Simulation summary

Compound, Symmetry, Case, Functional, Remark, Result, lab value
rock salt HfN, -, "(001) face, film thickness 11.3 Å", PBE, -, average nearest-neighbor distance ⟨d_NN⟩ 2.234 Å; z_max − z_min of the slab's atomic positions 9.277 Å; shortest interatomic distance 2.174 Å, -
Hf2Zr2C3N, R-3m, "neutral zirconium monovacancy (VZr), 32-atom host supercell", AM05, -, electronic DOS in a window of about ±0.4 eV centered on the Fermi energy 0.259 states/eV per atom, -
zinc blende BeSe, F-43m, -, GW (G0W0@PBE), -, theoretical electronic band gap 3.65 eV, "band gap = 4.3 eV (adamantine, 300 K)"
MgS2, R-3m, "(11-20) face, film thickness 7.9 Å", rVV10, doubtful: it includes the strain energy of another functional's geometry, γ_surf 0.73 J/m^2, -
AlInO3, R3c, -, PBEsol, -, mean high-frequency relative permittivity 4.213; directionally averaged long-wavelength refractive index 2.053; signed birefringence (n_ε − n_ω) -0.064, -
Nb, -, "(110) film, thickness ~9 Å, Au replacing the outermost Nb atoms", LDA, -, theoretical electronic band gap 0.00 eV, -
NbWS2Se2, P-6m2, "antimony dopant on a sulfur site (SbS), 1 of 8 replaced", r²SCAN+D3(BJ), -, cell parameter a 3.305 Å; c 12.93 Å; ⟨d⟩ from the doped site to its 3 NNs 2.886 Å; ΔV_atom/V_atom 2.402 %, -
Pd2BiSb, P-6m2, "(11-20) face, film thickness 6.3 Å", PBE, -, electron work function 4.39 eV, -
Sr2PbO4-type Cd2SnO4, -, "(010) face, film thickness 14.9 Å", PBE+D3(BJ), doubtful: it includes the strain energy of another functional's geometry, γ_surf 1.19 J/m^2, -
SbPbAsO6, P312, "(11-20) face, film thickness 5.2 Å", HSE06@PBE, -, theoretical minimum vertical band gap 4.797 eV, -
PdTaNbS6, Cm, -, r²SCAN+D3(BJ), -, electronic DOS in a window of about ±0.2 eV centered on the Fermi energy 0.116 states/eV per atom, -
orthorhombic MgGeN2, Pna2_1, "(100) face, film thickness 8.3 Å", PBE, -, average nearest-neighbor distance ⟨d_NN⟩ 1.864 Å; z_max − z_min of the slab's atomic positions 6.666 Å; shortest interatomic distance 1.770 Å, -
ordered Hf0.5Zr0.5SiO4, I-4m2, "nitrogen dopant on an oxygen site (NO) (site 1 of 2), 12.5% N doping", r2SCAN, -, theoretical width of the largest electronic gap close to E_F 2.476 eV; theoretical energy gap between occupied and unoccupied states 1.422 eV, -
Hf3CN2, P-3m1, "(10-10) face, film thickness 8.4 Å", PBE, -, γ_surf 2.68 J/m^2, -
HfSnO4, Cmmm, biaxial ε_∥ = -0.75% on (001) ≡ {001}_tet, HSE06@PBE, -, theoretical width of the largest electronic gap close to E_F 4.247 eV; theoretical energy gap between occupied and unoccupied states 4.247 eV, -
MoSeTe, P-3m1, "sheet, number of layers: 3", LDA, -, m_h* (harmonic average over directions) 0.839 m0, -
ScTiBiAlO6, R3, -, r2SCAN, -, net spin moment 0.10 μ_B/atom, -
ordered Hf0.5Ti0.5O2, Pmn2_1, "(100) face, film thickness 3.9 Å", HSEsol, -, ionization potential (IP) 8.74 eV, -
Pb6S5Se, C2/m, "(100) face, film thickness 19.2 Å", PBE, -, average nearest-neighbor distance ⟨d_NN⟩ 2.836 Å; z_max − z_min of the slab's atomic positions 17.09 Å; shortest interatomic distance 2.684 Å, -
ordered In0.5Al0.5P0.5Sb0.5, P3m1, "lead dopant on an aluminum site (PbAl), 1 of 9 replaced", PBEsol, -, theoretical energy gap between occupied and unoccupied states 0.000 eV, -
ordered Zr0.5Ti0.5Si2, P2/c, "(001) face, film thickness 4.3 Å", r2SCAN, -, γ_surf 1.79 J/m^2, -
rock salt TaC, -, -, SCAN, -, electronic DOS in a window of about ±0.2 eV centered on the Fermi energy 0.303 states/eV per atom; mean Fermi velocity ⟨v_F⟩ 10.07 10⁵ m/s, -
Cd6Te5Se, P31m, "(10-10) face, film thickness 6.9 Å", SCAN, doubtful: it includes the strain energy of another functional's geometry, γ_surf 0.27 J/m^2, -
NbNO, I41md, "(100) surface, 5.9 Å film", PBEsol, -, average nearest-neighbor distance ⟨d_NN⟩ 1.929 Å; z_max − z_min of the slab's atomic positions 4.616 Å; shortest interatomic distance 1.831 Å, -